Task: estimate the r2SCAN meta-GGA result for a (110) slab of Sc5Ge2Te2 in Cmce, orthorhombic (terminated by Sc over Sc and Ge and, on the other side, terminated by Sc over Ge).
Answer: surface energy γ̄ (mean of top and bottom surfaces) 1.05 J m⁻² and mean tensile surface stress averaged over in-plane directions 0.7 N/m

Q: What does r2SCAN meta-GGA give for the (0001) surface of Yb2Sn in P63/mmc (ending in half a plane of Yb over YbSn)?
A: The outward relaxation of surface Yb atoms relative to the slab center is -0.08 angstrom.

Q: What does r²SCAN with HSE06 band edges give for a Mg-for-Sc substitution in ScY3O6 in Ia-3, cubic?
A: The number of unpaired spins in charge state +1 is 0.00, the number of unpaired spins in charge state 0 is 1 and the number of unpaired spins in charge state -1 is 0.00.

Q: What does r²SCAN+rVV10 with HSE06 band edges give for S vacancy in Sb4Se3S3 in Pmc21 (site 2b at 0.5 0.45 0.27, in the growth that favours it most) (remark: further charges may be stable)?
A: The formation energy in the +2 charge state with the Fermi level at the valence band maximum is -0.91 eV, the formation energy in the +1 charge state with the Fermi level at the valence band maximum is 0.43 eV and the formation energy in the 0 charge state with the Fermi level at the valence band maximum is 1.12 eV.

Task: estimate the r²SCAN with HSE06 band edges result for interstitial Li in Na2Li(NH2)3 in P42/m (in equilibrium with the phases into which the crystal would decompose).
Answer: E_form (E_F at midgap) -0.46 eV

Task: estimate the r2SCAN meta-GGA result for a (110) slab of Pt8Ti in I4/mmm, tetragonal (terminated by 3 Pt over TiPt2).
Answer: work function φ 5.39 eV

Q: What does r²SCAN on a learned potential's paths give for interstitial Li diffusion in LiBr·H2O in Cmcm, orthorhombic (ion charge: 1, path: the easiest)?
A: The migration energy ΔE_m is 0.28 eV.

Task: estimate the r2SCAN meta-GGA result for a (010) slab of Ru3Mo in Pmmn, orthorhombic (terminated by 2 Ru over MoRu).
Answer: work function φ 4.45 eV

Task: estimate the HSE06 hybrid DFT result for H in an interstitial position in dolomite-type MgSnB2O6.
Answer: (+/-) charge transition level above the VBM 4.51 eV and (+/-) charge transition level below the CBM 1.33 eV

Task: estimate the r2SCAN meta-GGA result for a (0001) slab of Mn3La11C18 in R-3, rhombohedral (terminated by La over La9Mn3C18).
Answer: computed band gap energy at the crystal face 0.00 eV

Task: estimate the r²SCAN with HSE06 band edges result for a Gd-for-Mg substitution in TiAl2MgO6 in R3, rhombohedral (remark: further charges may be stable).
Answer: number of unpaired electrons outside 4f shells in charge state +1 0.00 and number of unpaired electrons outside 4f shells in charge state 0 1

Q: What does r²SCAN+U give for a (01-12) slab of BaCo2P2O8 in R-3, rhombohedral (terminated by O over Co, from the bulk band edges)?
A: The electron affinity (EA) is 3.22 eV.

Q: What does r²SCAN+rVV10 give for Ca3Bi2Te6 in R-3m?
A: The electron affinity of the monolayer is 4.07 eV, the out-of-plane distance between a layer's outermost nuclei is 18.54 angstrom, the single-layer strain on separation from the parent crystal is -0.2 %, the stacking period per layer in the parent crystal is 21.52 angstrom and the closest interlayer contact distance is 3.95 angstrom.

Q: What does DD-RSH-CAM give for a Nb-for-Si substitution in Si2ON2 in Cmc21, orthorhombic?
A: The zero-phonon line (ZPL) for electron capture at q = +1 is 4.29 eV, the structural relaxation energy after a defect of charge +1 captures an electron is 0.96 eV, the average phonon energy ⟨ħω⟩ for electron trapping at a defect of charge +1 is 115 meV, the lower limit of the Huang-Rhys parameter for electron capture at q = +1 is 8.3, the classical electron capture barrier ΔE_b (initial charge +1) is 2.87 eV and the luminescence band maximum for radiative capture of an electron by the defect with charge +1 is 3.32 eV.

Task: estimate the HSE06 hybrid DFT result for a Li-for-Zn substitution in BeZnTe2 in Pmn21, orthorhombic.
Answer: (0/-) charge transition level above the VBM 0.06 eV and (0/-) charge transition level below the CBM 2.51 eV

Q: What does r²SCAN+rVV10 give for the (001) surface of BaY2S4 in Pnma (ending in S over BaS)?
A: The outward relaxation of surface S atoms relative to the slab center is -0.10 angstrom.

Q: What does r²SCAN+rVV10 with HSE06 band edges give for a Li-for-Cd substitution in CdCu2SiTe2Se2 in Fmm2, orthorhombic (at the chemical potential limit most favorable to the defect)?
A: The formation energy in the 0 charge state with the Fermi level at the valence band maximum is 0.63 eV and the formation energy in the -1 charge state with the Fermi level at the valence band maximum is 0.68 eV.

Task: estimate the r²SCAN with HSE06 band edges result for a N-for-O substitution in NbGaBa2O6 in Fm-3m, cubic (at the chemical potential limit most favorable to the defect).
Answer: E_form (E_F at midgap) 1.92 eV

Q: What does DD-RSH-CAM give for H in an interstitial position in chalcopyrite GaAgSe2?
A: The (+/-) charge transition level above the VBM is 1.59 eV and the (+/-) charge transition level below the CBM is 0.30 eV.

Task: estimate the r2SCAN meta-GGA result for a (010) slab of PdBa in Cmcm, orthorhombic (terminated by Ba over Pd).
Answer: outward relaxation of surface Ba atoms relative to the slab center 0.05 angstrom

Task: estimate the DD-RSH-CAM result for a Pb-for-Ga substitution in GaInZnO4 in R3m, rhombohedral (remark: further charges may be stable).
Answer: E_ZPL (hole capture, initial charge 0) 3.69 eV, lattice reorganization energy λ (h⁺ capture, initial q = 0) 1.01 eV, mean energy of the phonons coupled to hole capture by a centre of charge 0 72 meV, Huang–Rhys factor (lower bound) for hole capture in the 0 charge state 14.0, classical activation energy for non-radiative capture of a hole by the defect with charge 0 1.76 eV and E_em (radiative h⁺ capture, initial charge 0) 2.67 eV

Task: estimate the HSE06 hybrid DFT result for Li on Zn's site in CuZnGaSe3 in Cm.
Answer: (0/-) charge transition level above the VBM 0.04 eV and (0/-) charge transition level below the CBM 1.15 eV

Q: What does r²SCAN+rVV10 with HSE06 band edges give for a Cr-for-Sr substitution in ordered SrSe0.75S0.25 in R-3m, rhombohedral (6c (0, 0, 0.13))?
A: The (+/0) charge transition level above the VBM is 1.35 eV, the (+/0) charge transition level below the CBM is 1.75 eV, the (0/-) charge transition level above the VBM is 2.31 eV and the (0/-) charge transition level below the CBM is 0.78 eV.

Q: What does r2SCAN meta-GGA give for a (101) slab of trirutile-type Al2TeO6 (terminated by O over Al, O, O and Te)?
A: The computed band gap energy at the crystal face is 3.06 eV.